{"compound": "Ti2HfSn", "space_group": "Cmcm", "method": "r2SCAN+SOC", "atomic volume [Å³ per atom]": 19.0}
{"compound": "LiBa₂RuO₆", "space_group": "Fm-3m", "method": "vdW-DF-C09", "density of states within about 0.2 eV of the Fermi energy [states/eV per atom]": 0.554}
{"compound": "Hf₃V₂CN₄", "space_group": "P3m1", "system": "on the lattice of Nb3V2CN4", "method": "HLE17", "remark": "doubtful", "net magnetic moment μ [μ_B/atom]": 0.27}
{"compound": "Cs2CoS2F", "space_group": "P-3m1", "system": "+2.25% uniaxial strain along [0001], other dimensions held", "method": "PBEsol", "remark": "without LO-TO splitting", "highest phonon wavenumber at q = 0 (without LO–TO splitting) [cm⁻¹]": 329}